First-principles data

Task: estimate the HISS result for SnHgCu2Te2Se2 in Fmm2.
Answer: energy of mixing from Cu2HgSnTe4 and Cu2HgSnSe4 in the I-42m structure 17.80 meV/atom